Within r2SCAN meta-GGA, a Zn atom (bonded to 4 O; 3.47 Å from the defect) at an O vacancy (charge 0; the missing O was bonded to 1 In and 3 Zn; nearest metals Zn at 1.7 Å, Zn at 1.7 Å, Zn at 1.7 Å, In at 2.5 Å and In at 3.4 Å) in amorphous In-Zn mixed oxide with a molar In-to-Zn ratio of 1:5 (remark: not checked against measurements; a learned potential made the glass; with the core hole its sign may differ) is found to have an initial-state chemical shift of the Zn 1s binding energy from its mean in the defect-free film of 0.26 eV and an initial-state chemical shift of the Zn 1s XPS binding energy from the same atom's defect-free value of 0.05 eV.